| Compound | Space group | Case | observed | Theory | Remark | Result |
|---|---|---|---|---|---|---|
| orthorhombic ordered Ba0.5Ca0.5ZrO3 | Pmm2, #25 | - | - | DFT-PBEsol | doubtful | directionally averaged hole effective mass (harmonic mean) 1.614 mₑ |
| tetragonal ordered Hf0.5Zr0.5SiO4 | I-4, #82 | - | - | DFT-PBEsol | - | directionally averaged hole effective mass (harmonic mean) 1.447 mₑ |
| monoclinic Cd6ZnS7 (cadmium zinc sulfide) | Cm, #8 | +3.38% shear strain between [100] and [010] | - | DFT-PBEsol | - | directionally averaged hole effective mass (harmonic mean) 0.306 mₑ; E(ε) − E(0) 2.316 meV atom⁻¹; shear component of the stress tensor 0.919 GPa |
| monoclinic SnO2 (tin oxide) | C2, #5 | +2% biaxial strain in the (001) plane, other dimensions held | - | DFT-PBEsol | doubtful | directionally averaged hole effective mass (harmonic mean) 6.589 mₑ |
| cubic ordered Sr0.5Ca0.5Hf0.5Ti0.5O3 | F-43m, #216 | on the lattice of SrCaHfZrO6 | - | revTPSS | doubtful | directionally averaged hole effective mass (harmonic mean) 1.254 mₑ |
| trigonal LaYIn2O6 (lanthanum yttrium indium oxide) | P3m1, #156 | at 6 GPa | - | DFT-PBEsol | - | directionally averaged hole effective mass (harmonic mean) 3.921 mₑ |
| tetragonal NaBiTi2O6 (sodium bismuth titanium oxide) | P4mm, #99 | - | - | PBE+U | doubtful | directionally averaged hole effective mass (harmonic mean) 0.558 mₑ |
| cubic perovskite SnTiO3 | - | - | - | DFT-PBEsol | - | directionally averaged hole effective mass (harmonic mean) 0.335 mₑ |
| cubic Ge3N4 | I-43d, #220 | -0.75% biaxial strain in the (110) plane | - | DFT-PBE | doubtful | directionally averaged hole effective mass (harmonic mean) 1.540 mₑ |
| tetragonal ordered Ga0.5Al0.5P | P-4m2, #115 | -0.8% biaxial strain in the (100) plane | - | DFT-PBEsol | - | directionally averaged hole effective mass (harmonic mean) 0.275 mₑ; E(ε) − E(0) 1.554 meV atom⁻¹; average in-plane stress (σ_xx + σ_yy)/2 (tensile > 0) -1.458 GPa |
| cubic SrTiO3 | - | - | - | DFT (LDA) | doubtful | directionally averaged hole effective mass (harmonic mean) 1.084 mₑ |
| perovskite MgGeO3 | - | +3% uniaxial strain along [001], other dimensions held | - | PBE+D3 | - | directionally averaged hole effective mass (harmonic mean) 1.227 mₑ; E(ε) − E(0) 8.115 meV atom⁻¹; uniaxial stress (+ tensile, − compressive) 8.585 GPa |
| monoclinic SnSi2O6 | C2, #5 | - | - | vdW-DF-cx | - | directionally averaged hole effective mass (harmonic mean) 2.788 mₑ |
| rhombohedral Ge7SeTe6 | R3, #146 | - | - | DFT-r2SCAN | - | directionally averaged hole effective mass (harmonic mean) 0.208 mₑ |
| rhombohedral GaP (gallium phosphide) | R-3m, #166 | -1.6% biaxial strain in the (10-10) plane | unstrained GaP (sphalerite, F-43m): hole mass 0.67 m_e | DFT (LDA) | - | directionally averaged hole effective mass (harmonic mean) 0.221 mₑ; E(ε) − E(0) 6.123 meV atom⁻¹; average in-plane stress (σ_xx + σ_yy)/2 (tensile > 0) -3.101 GPa |
| KCa4AsO3 | P-6m2 | - | - | DFT-r2SCAN | - | directionally averaged hole effective mass (harmonic mean) 2.296 mₑ |
| orthorhombic Al2B4N3P3 | Amm2, #38 | - | - | PBE+D3(BJ) | - | directionally averaged hole effective mass (harmonic mean) 0.552 mₑ |
| orthorhombic BN | Fmm2, #42 | +2.4% uniaxial strain along [100], other dimensions held | - | LDA (VWN) | - | directionally averaged hole effective mass (harmonic mean) 0.903 mₑ |
| MgHg3Zn4S8 | Pm | +0.75% uniaxial strain along [100] | - | DFT-PBEsol | - | directionally averaged hole effective mass (harmonic mean) 0.319 mₑ; E(ε) − E(0) 0.221 meV atom⁻¹; uniaxial stress (+ tensile, − compressive) 0.475 GPa |
| hexagonal SiO2 | P6422, #181 | - | - | DFT-PBEsol | doubtful | directionally averaged hole effective mass (harmonic mean) 2.957 mₑ |
| cubic perovskite RbMgF3 | Pm-3m, #221 | - | - | DFT-r2SCAN | doubtful | directionally averaged hole effective mass (harmonic mean) 2.572 mₑ |
| rhombohedral ordered Cd0.5Zn0.5SiO3 | R3, #146 | +2% uniaxial strain along [1-100] | - | DFT-PBEsol | doubtful | directionally averaged hole effective mass (harmonic mean) 2.081 mₑ |
| monoclinic ZrSi3O8 | C2/m, #12 | - | - | DFT-PBE | - | directionally averaged hole effective mass (harmonic mean) 1.624 mₑ |
| trigonal La5AlO9 (lanthanum aluminum oxide) | P3m1, #156 | - | - | DFT-PBEsol | doubtful | directionally averaged hole effective mass (harmonic mean) 7.572 mₑ |
| rhombohedral ordered In0.5Ga0.25Al0.25As | R3m, #160 | on the lattice of In2GaAlP4 | - | DFT-PBE | - | directionally averaged hole effective mass (harmonic mean) 0.098 mₑ |
| tetragonal ordered Sn0.5Si0.5O2 | P-421m, #113 | on the lattice of SnGeO4 | - | optB88-vdW | - | directionally averaged hole effective mass (harmonic mean) 1.753 mₑ |
| trigonal CdPb2SeTe2 | P3m1, #156 | - | - | DFT-PBEsol | - | directionally averaged hole effective mass (harmonic mean) 0.512 mₑ |
| β-Cu2HgI4 | I-42m, #121 | +2.4% biaxial strain in the (100) plane | - | GFN1-xTB (tight binding) | - | directionally averaged hole effective mass (harmonic mean) 1.514 mₑ; E(ε) − E(0) 3.315 meV atom⁻¹; average in-plane stress (σ_xx + σ_yy)/2 (tensile > 0) 0.641 GPa |
| rhombohedral ordered Sn0.5Ge2.5N4 | R-3m, #166 | -1% uniaxial strain along [1-100] | - | DFT-PBE | - | directionally averaged hole effective mass (harmonic mean) 0.803 mₑ; E(ε) − E(0) 1.282 meV atom⁻¹; uniaxial stress (+ tensile, − compressive) -3.612 GPa |
| monoclinic ordered LuTa0.5Nb0.5O4 | P2, #3 | - | - | DFT-PBEsol | - | directionally averaged hole effective mass (harmonic mean) 1.724 mₑ |
| monoclinic Cs5RbBr6 (cesium rubidium bromide) | P2/m, #10 | -2.4% uniaxial strain along [100] | - | DFT-PBE | doubtful | directionally averaged hole effective mass (harmonic mean) 1.379 mₑ |
| monoclinic ordered CdS0.125Se0.875 | Pm, #6 | - | - | DFT-PBE | - | directionally averaged hole effective mass (harmonic mean) 0.208 mₑ |